First-principles data

With DFT-HSE06, we obtain for defect chalcopyrite mercury thiogallate a calculated band gap of 2.70 eV. Measurements on it find a band gap of 2.84 eV (300 K, same data interpreted as direct gap, unpolarized, optical measurements).
With DFT-r2SCAN, we obtain for LaMnGa2Al (space group No. 119) a calculated band gap of 0.00 eV.
With DFT-r2SCAN, we obtain for LiVTe2 (space group No. 12) a calculated band gap of 0.00 eV.
Calculations on CuBe2AlSe4 (space group No. 7) with DFT-r2SCAN yield a calculated band gap of 2.56 eV.
Calculations on beta-silver orthovanadate with DFT-HSE06 yield a calculated band gap of 2.02 eV.
With DFT-PBE, we obtain for LaPt2Al3 (space group No. 191) a calculated band gap of 0.00 eV.
Calculations on YNiPt (space group No. 194) with DFT-r2SCAN yield a calculated band gap of 0.00 eV.
With DD-r2SCANH with spin-orbit coupling, we obtain for CaLu2O2F4 (space group No. 164) a calculated band gap of 8.66 eV.
Calculations on osmium disilicide (space group No. 64) with DFT-HSE06 yield a calculated band gap of 1.43 eV. Experiment gives OsSi2 (Cmce) a band gap of 1.4 eV (orthorhombic).
With HSEsol, we obtain for K2LiScP2 (space group No. 72) a calculated band gap of 1.97 eV.
Calculations on TiSi5O12 (space group No. 1) with DFT-r2SCAN yield a calculated band gap of 4.91 eV.
Calculations on YCo2NiZn2 (space group No. 191) with DFT-r2SCAN yield a calculated band gap of 0.00 eV.
With DFT-r2SCAN, we obtain for Na4CuO4 (space group No. 87) a calculated band gap of 0.27 eV.
Calculations on GdInBi (space group No. 129) with DFT-PBE yield a calculated band gap of 0.00 eV.
With DFT-HSE06, we obtain for tetragonal thallium indium ditelluride (space group No. 140) a calculated band gap of 0.94 eV. Experiment gives it a band gap of 0.86 eV (indirect).
With DFT-HSE06, we obtain for Li2Hg3O3 (space group Cm) a calculated band gap of 2.11 eV.
Calculations on CsPaSe3 (space group Pm-3m) with DD-r2SCANH with spin-orbit coupling yield a calculated band gap of 1.29 eV.
Calculations on LiSrF3 (space group No. 62) with DFT-HSE06 yield a calculated band gap of 10.08 eV.
Calculations on KIn3Br4 (space group No. 221) with DFT-HSE06 yield a calculated band gap of 1.56 eV.
Calculations on Zr2BrCl3 (space group P-6m2) with HSEsol yield a calculated band gap of 1.04 eV.
Calculations on Sr2Cu3O2(BO3)2 (space group No. 12) with DFT-PBE yield a calculated band gap of 0.00 eV.
Calculations on Cd3TeO6 (space group P21/c) with DFT-HSE06 yield a calculated band gap of 2.38 eV.
With DFT-HSE06, we obtain for CsLa2Cl7 (space group No. 63) a calculated band gap of 5.26 eV.
Calculations on Ca3Mg2 (space group No. 166) with r2SCAN+rVV10 yield a calculated band gap of 0.00 eV.